First-principles data

DFT-r2SCAN gives tetragonal Ca-Sc-Mg compound Ca4ScMg5 in P4/mmm, tetragonal an electric field gradient (EFG) V_zz at scandium nuclei of 1.75 ×10²¹ V/m², an EFG asymmetry (Sc) of 0.00, a size of the Sc NMR quadrupolar coupling C_Q of 9.32 MHz and a highest zero-field quadrupole resonance frequency of the Sc nuclei of 2.00 MHz.
DFT-r2SCAN gives orthorhombic barium strontium zirconium oxide BaSr2ZrO5 in Immm, orthorhombic an electric field gradient (EFG) V_zz at barium nuclei of 13.2 ×10²¹ V/m², an EFG asymmetry (Ba) of 0.17, a size of the Ba NMR quadrupolar coupling C_Q of 75.4 MHz, a highest zero-field quadrupole resonance frequency of the Ba nuclei of 37.9 MHz, an electric field gradient (EFG) V_zz at strontium nuclei of -7.40 ×10²¹ V/m² and an EFG asymmetry (Sr) of 0.83.